First-principles data

diamond-cubic Ge [Fd-3m], Sn on Ge's site next to interstitial H, at the measured lattice, charge 0, spin 1/2, about C3v symmetry, nucleus: Ge with 1 H at 1.64 Å, 3 Ge at 2.45 Å and 1 Sn at 2.84 Å, 2.84 Å from the atom with the most spin by DD-PBE0 on HSE06 geometries (remark: this charge is never the stable one; sensitive to the k-mesh; rough, as it's sensitive to the k-mesh; the isotropic part lacks core polarization) -> isotropic ⁷³Ge hyperfine coupling a 4.70 MHz, axial ⁷³Ge hyperfine coupling b (A∥ = a + 2b) 0.64 MHz